With r2SCAN+rVV10, we obtain for Ir(100) slab, initially bare, with H surface coverage of 27.2 atoms per square nanometre (surface unit cell of 1.18 nm²) (remark: from a provisional projection) a mean ICOHP of the intact back bonds to Ir before the modification (surface Ir bonded to 4 H of the added atoms) of -1.62 eV and a mean ICOHP of the intact back bonds to Ir after the modification (surface Ir bonded to 4 H of the added atoms) of -1.25 eV. With HSE06 on r2SCAN geometries, we obtain for an O atom (bonded to 1 In, 1 Ga and 1 Zn; 3.20 Å from the defect) at an O vacancy (charge 0; the missing O was bonded to 3 In; nearest metals In at 1.8 Å, In at 2.0 Å, In at 2.6 Å, Ga at 3.4 Å and Ga at 4.0 Å) in In-Ga-Zn oxide (amorphous, 1:2:1 metal atomic ratio) (remark: such values missed their lab check; a learned potential made the glass; includes a lasting rearrangement of the glass) a quadrupole coupling C_Q of ¹⁷O of 5.39 MHz. Calculations on one Ru atom on free-standing monolayer 1H-WSe2 with one Se vacancy in the upper face (where it lands from above) with r2SCAN+rVV10 yield a Bader charge of Ru of -0.05 e, a Hirshfeld moment of Ru of 1.77 μB, a net spin moment of 2 μB and a shortest Ru-W distance of 2.61 Å. Calculations on Au on Si's site in beta-Si3N4 [P63/m] (charge -2, spin 1/2, about C1 symmetry, nucleus: N with 3 Si at 1.72 to 1.75 Å, 4.65 Å from the atom with the most spin) with r2SCAN on HSE06 geometries yield a quadrupole coupling eQVzz/h of ¹⁴N of -2.19 MHz and a net spin on the atom (in its Voronoi cell) of 0.024 electrons. With LAK on r2SCAN geometries, we obtain for a Zn atom (bonded to 4 O at 1.86 to 2.05 Å) in In-Ga-Zn oxide (amorphous, 3:1:2 metal atomic ratio) (sample 3, generated by quenching, no defect introduced) (remark: such values missed their lab check; a learned potential made the glass) a quadrupole coupling C_Q of ⁶⁷Zn of -26.6 MHz. With LDA + Kubo-Greenwood on PBEsol geometries, we obtain for randomly placed Ti atoms on Al sites in TiAl [P4/mmm] (5.9 per 100 lattice sites, or 12% of the Al sites, atoms at rest, averaged over directions) (remark: not checked against measurements) a residual resistivity of 86.9 μΩ cm and a residual resistivity per defect concentration of 15 μΩ cm per % of sites. With CCSD(T)//ωB97X-D3(BJ), we obtain for the gas-phase dissociative electron attachment e⁻ + AlHEt2 → AlHEt⁻ + C2H5 (remark: not checked against measurements) a thermochemical threshold energy at 0 K of 2.21 eV. With scalar-relativistic r2SCAN, we obtain for an isolated pair of neutral Br and In atoms (lowest electronic state found, head-on collision, by centre-of-mass energy) (remark: not checked against measurements) a distance of closest approach (at 1 eV) of 1.880 Å, a distance of closest approach (at 3 eV) of 1.810 Å, a distance of closest approach (at 10 eV) of 1.651 Å, a distance of closest approach (at 30 eV) of 1.432 Å, a distance of closest approach (at 100 eV) of 1.151 Å and a distance of closest approach (at 300 eV) of 0.912 Å.